With GGA-PBE, we obtain for AlAg (P4/nmm) (superlattice period 2 + 2) a ρλ figure of merit for c-axis transport of 12.61 10⁻¹⁶ Ω m².
With DFT-LDA, we obtain for AgCu3Ni2Sn2 (Pmm2) a DOS within ~0.4 eV of EF of 0.479 states/eV per atom.
Calculations on a sheet of PtNiSe2 with PBE+D3(BJ) yield an enthalpy of formation of -0.05 eV/atom.
Calculations on HfWC (P3m1) with GGA-PBE (remark: doubtful: it includes the strain energy of another functional's geometry) yield an enthalpy of formation of -0.43 eV/atom.
With PBE+D3(BJ), we obtain for a 2D sheet of HfSeTe (bilayer, 180° twist, Te on top of Te) a lattice parameter a of 3.806 angstrom, a mean NN distance of 2.735 angstrom, a thickness between the outermost atoms of 9.843 angstrom and a center-to-center interlayer distance of 6.472 angstrom.
With GFN1-xTB (tight binding), we obtain for MoWS2Se2 (P-6m2) (1 + 1 superlattice) (remark: doubtful: it relaxed to a cell whose proportions differ from the given one's by over 8%) an average electron effective mass of 0.83 m_0.
With r2SCAN meta-GGA, we obtain for TaNbW2Ge2Si6 (Pc) (superlattice period 2 + 2) an average distance d_avg from Nb to the 10 nearest atoms of 2.694 angstrom and an average distance d_avg from Ta to the 10 nearest atoms of 2.696 angstrom.
Calculations on ScY2GaN4 (R-3m) with AM05 yield an average electron effective mass of 0.30 m_0.